DFT results

DFT (r2SCAN) predicts that monoclinic La3MgCo [C2/m] has an E_f of -0.01 eV/atom.

DFT (r2SCAN) gives monoclinic Ti2V4Zn3N3 [C2/c] an E_f of -0.92 eV/atom.

r2SCAN+rVV10 predicts that InTi4Se8 [R-3m] has an E_f of -1.21 eV/atom.

DFT (r2SCAN) predicts that hexagonal SrLaSi4N7 [P63mc] has an E_f of -1.35 eV/atom.

DFT (r2SCAN) predicts that monoclinic CuIn3 [P21/m] has an E_f of 0.02 eV/atom.

DFT (r2SCAN) predicts that orthorhombic Ba3CuAu2 [Pnma] has an E_f of -0.53 eV/atom.

DFT (r2SCAN) predicts that monoclinic Na2Zn2TeO6 [C2/m] has an E_f of -1.60 eV/atom.

DFT (r2SCAN) gives orthorhombic Na2ZnGaF8 [Cmmm] an E_f of -2.61 eV/atom.

r2SCAN+rVV10 predicts that orthorhombic Fr2PtSb [Amm2] has an E_f of -0.43 eV/atom.

DFT (r2SCAN) predicts that orthorhombic Na3Am2(BO3)3 [Amm2] has an E_f of -2.68 eV/atom.

r2SCAN+rVV10 gives monoclinic Cs2Y2PaSe6 [C2/m] an E_f of -1.94 eV/atom.

DFT (r2SCAN) predicts that monoclinic Zr4PtAu3 [Cm] has an E_f of -0.73 eV/atom.

DFT (r2SCAN) gives tetragonal KScCl2F2 [P4/mmm] an E_f of -3.21 eV/atom.

DFT (r2SCAN) gives tetragonal Y2HfAg [P4/mmm] an E_f of -0.05 eV/atom.

r2SCAN+rVV10 predicts that Sr3SnN [C2/m] has an E_f of -0.80 eV/atom.

DFT (r2SCAN) gives YbCd3O4 [Cmmm] an E_f of -1.79 eV/atom.